Simulation summary

[rev-vdW-DF2] (100) face of iridium with one germanium atom incorporated substitutionally in its first atomic layer (remark: the real surface reconstructs, unlike this one): z(Ge) − z(top atoms of clean surface) = 0.24 Å, Δr(Ge) relative to the lattice site = 0.24 Å, nearest Ge–Ir separation = 2.77 Å, Ge Bader charge = 0.45 e, greatest distance moved by a host atom = 0.03 Å
[rev-vdW-DF2] Ge_Si defect at a site 2.1 Å beneath the Ru/Si-terminated (110) surface of CsCl-structured RuSi: z(Ge) − z(top atoms of clean surface) = -2.10 Å, Δr(Ge) relative to the lattice site = 0.00 Å, nearest Ge–Ru separation = 2.47 Å, nearest Ge–Si separation = 2.94 Å, Ge Bader charge = 0.45 e, greatest distance moved by a host atom = 0.04 Å
[rev-vdW-DF2] substitutional Ge on one Si site 0.5 Å below the Si-terminated (112) surface of tetragonal WSi₂: z(Ge) − z(top atoms of clean surface) = -0.33 Å, Δr(Ge) relative to the lattice site = 0.19 Å, nearest Ge–Si separation = 2.58 Å, nearest Ge–W separation = 2.71 Å, Ge Bader charge = -0.20 e, greatest distance moved by a host atom = 0.20 Å
[rev-vdW-DF2] single Ge-for-Ta substitution 4.2 Å under the terminating Si plane of TaSi₂(101̄2): z(Ge) − z(top atoms of clean surface) = -3.84 Å, Δr(Ge) relative to the lattice site = 0.65 Å, nearest Ge–Si separation = 2.52 Å, nearest Ge–Ta separation = 2.75 Å, Ge Bader charge = -0.15 e, greatest distance moved by a host atom = 0.40 Å
[rev-vdW-DF2] Rh(110) with one Rh atom 1.2 Å below the surface replaced by Ge: z(Ge) − z(top atoms of clean surface) = -1.11 Å, Δr(Ge) relative to the lattice site = 0.10 Å, nearest Ge–Rh separation = 2.55 Å, Ge Bader charge = 0.51 e, greatest distance moved by a host atom = 0.05 Å
[rev-vdW-DF2] Al/Rh-terminated RhAl(110) with one Rh atom 4.3 Å below the surface replaced by Ge: z(Ge) − z(top atoms of clean surface) = -4.17 Å, Δr(Ge) relative to the lattice site = 0.16 Å, nearest Ge–Al separation = 2.66 Å, nearest Ge–Rh separation = 2.82 Å, Ge Bader charge = -0.81 e, greatest distance moved by a host atom = 0.18 Å
[rev-vdW-DF2] Al/Co-terminated CoAl(110) with one Al atom 4.1 Å below the surface replaced by Ge: z(Ge) − z(top atoms of clean surface) = -4.12 Å, Δr(Ge) relative to the lattice site = 0.00 Å, nearest Ge–Co separation = 2.40 Å, nearest Ge–Al separation = 2.87 Å, Ge Bader charge = -0.03 e, greatest distance moved by a host atom = 0.04 Å
[rev-vdW-DF2] Ni/Si-terminated NiSi(111) with one Si atom 2.5 Å below the surface replaced by Ge, lattice constants ordered b < a < c: z(Ge) − z(top atoms of clean surface) = -2.43 Å, Δr(Ge) relative to the lattice site = 0.04 Å, nearest Ge–Ni separation = 2.30 Å, nearest Ge–Si separation = 2.70 Å, Ge Bader charge = 0.25 e, greatest distance moved by a host atom = 0.12 Å
[rev-vdW-DF2] substitutional germanium impurity on a host site 0.8 Å below the stepped (101̄5) face of ruthenium: z(Ge) − z(top atoms of clean surface) = -0.57 Å, Δr(Ge) relative to the lattice site = 0.26 Å, nearest Ge–Ru separation = 2.65 Å, Ge Bader charge = 0.16 e, greatest distance moved by a host atom = 0.07 Å
[rev-vdW-DF2] Co/Si-terminated CoSi₂(110) with one Si atom 1.9 Å below the surface replaced by Ge: z(Ge) − z(top atoms of clean surface) = -1.85 Å, Δr(Ge) relative to the lattice site = 0.02 Å, nearest Ge–Co separation = 2.34 Å, nearest Ge–Si separation = 2.67 Å, Ge Bader charge = 0.23 e, greatest distance moved by a host atom = 0.07 Å
[rev-vdW-DF2] Ge substituting for one Mo atom at a depth of 5.0 Å in Si-terminated tetragonal MoSi₂(112): z(Ge) − z(top atoms of clean surface) = -4.81 Å, Δr(Ge) relative to the lattice site = 0.25 Å, nearest Ge–Si separation = 2.61 Å, nearest Ge–Mo separation = 3.02 Å, Ge Bader charge = -0.08 e, greatest distance moved by a host atom = 0.42 Å
[rev-vdW-DF2] single Ge-for-Mo substitution 1.5 Å under the terminating Si plane of Mo₃Si(110), Ge displaced from the lattice site after relaxation: z(Ge) − z(top atoms of clean surface) = -0.43 Å, Δr(Ge) relative to the lattice site = 1.10 Å, nearest Ge–Si separation = 2.42 Å, nearest Ge–Mo separation = 2.58 Å, Ge Bader charge = -0.31 e, greatest distance moved by a host atom = 0.20 Å
[rev-vdW-DF2] single Ge-for-Ru substitution 4.3 Å under the terminating Al plane of RuAl(100): z(Ge) − z(top atoms of clean surface) = -4.32 Å, Δr(Ge) relative to the lattice site = 0.02 Å, nearest Ge–Al separation = 2.71 Å, nearest Ge–Ru separation = 2.87 Å, Ge Bader charge = -0.76 e, greatest distance moved by a host atom = 0.16 Å
[rev-vdW-DF2] Ge in place of one Mo atom in the top plane of the stepped Mo(321) surface: z(Ge) − z(top atoms of clean surface) = 0.14 Å, Δr(Ge) relative to the lattice site = 0.15 Å, nearest Ge–Mo separation = 2.71 Å, Ge Bader charge = -0.48 e, greatest distance moved by a host atom = 0.07 Å
[rev-vdW-DF2] (110) face of tantalum with one germanium atom incorporated substitutionally in its first atomic layer: z(Ge) − z(top atoms of clean surface) = -0.06 Å, Δr(Ge) relative to the lattice site = 0.06 Å, nearest Ge–Ta separation = 2.79 Å, Ge Bader charge = -0.87 e, greatest distance moved by a host atom = 0.08 Å
[rev-vdW-DF2] Ge substituting for one Al atom at a depth of 2.9 Å in Al-terminated NiAl(100): z(Ge) − z(top atoms of clean surface) = -2.86 Å, Δr(Ge) relative to the lattice site = 0.01 Å, nearest Ge–Ni separation = 2.48 Å, nearest Ge–Al separation = 2.90 Å, Ge Bader charge = -0.07 e, greatest distance moved by a host atom = 0.05 Å
[rev-vdW-DF2] Cu(100) with one Cu atom 1.8 Å below the surface replaced by Ge: z(Ge) − z(top atoms of clean surface) = -1.71 Å, Δr(Ge) relative to the lattice site = 0.04 Å, nearest Ge–Cu separation = 2.55 Å, Ge Bader charge = 0.08 e, greatest distance moved by a host atom = 0.08 Å
[rev-vdW-DF2] Ge_Sc in ScSi(010) (Sc-terminated, top-plane site), axes c < a < b (remark: run without spin, though it may be magnetic): z(Ge) − z(top atoms of clean surface) = -0.07 Å, Δr(Ge) relative to the lattice site = 0.07 Å, nearest Ge–Si separation = 2.77 Å, nearest Ge–Sc separation = 3.08 Å, Ge Bader charge = -0.03 e, greatest distance moved by a host atom = 0.07 Å
[rev-vdW-DF2] Ge substituting for one Si atom in the topmost atomic layer of Si-terminated C54 TiSi₂(111), a < b < c setting (remark: the clean surface is partly reconstructed): z(Ge) − z(top atoms of clean surface) = 0.17 Å, Δr(Ge) relative to the lattice site = 0.18 Å, nearest Ge–Si separation = 2.49 Å, nearest Ge–Ti separation = 2.60 Å, Ge Bader charge = -0.42 e, greatest distance moved by a host atom = 0.05 Å